Calculated properties

monoclinic gallia, substitutional fluorine impurity at the oxygen site, threefold (two octahedral Ga neighbors) O site, charge +1; HSE06 (partly with r2SCAN force constants) + T-matrix (remark: not checked against measurements; the defect's scattering is probably a little low; a charged defect's resonance can depend on the cell's size); ν<sub>res</sub>, lowest resonant scattering frequency of phonons, sharp or broad, from phase shifts: 6.3 THz
wurtzite aluminum nitride, substitutional silicon impurity at the nitrogen site, charge -1; HSE06 (partly with r2SCAN force constants) + T-matrix (remark: not checked against measurements; the defect's scattering is probably a little low; a charged defect's resonance can depend on the cell's size; the change in the bonds probably reaches beyond the atoms calculated); ν<sub>res</sub>, lowest resonant scattering frequency of phonons, sharp or broad, from phase shifts: 5.0 THz
indium gallium zinc oxide (space group R3m), substitutional hafnium impurity at the zinc site, ordered model, charge +2; HSE06 (partly with r2SCAN force constants) + T-matrix (remark: not checked against measurements; the defect's scattering is probably a little low; a charged defect's resonance can depend on the cell's size; the real, disordered material conducts heat much less well); ν<sub>res</sub>, lowest resonant scattering frequency of phonons, sharp or broad, from phase shifts: 4.0 THz
zincite (zinc(II) oxide), substitutional phosphorus impurity at the oxygen site, charge -1; r2SCAN + T-matrix (remark: not checked against measurements; the defect's scattering is probably a little low; a charged defect's resonance can depend on the cell's size; the change in the bonds probably reaches beyond the atoms calculated); ν<sub>res</sub>, lowest resonant scattering frequency of phonons, sharp or broad, from phase shifts: 2.5 THz